{"compound": "3C-silicon carbide", "system": "Si-site Ni (Ni_Si), 3C polytype, charge 0, spin 1, about Cs symmetry, nucleus: C with 3 Si at 1.88 to 1.90 Å and 1 Ni at 1.96 Å, 1.96 Å from the atom with the most spin", "method": "DD-PBE0 on HSE06 geometries", "isotropic ¹³C hyperfine coupling a [MHz]": -3.66, "axial ¹³C hyperfine coupling b (A∥ = a + 2b) [MHz]": -4.31, "net spin on the atom (in its Voronoi cell) [electrons]": -0.047}